First-principles data

compound & symmetry & case & functional & n at 589 nm (for ħω < direct E$_g$) & optical birefringence at λ = 589 nm (provided ħω is below the direct bandgap) \\
\hline
cadmium metaphosphate & I-4 & gap: HSE06, wavelength: 589, thickness: 500 & r2SCAN with independent particles and HSE06's gap, at 589 nm & 1.58 & 0.030 \\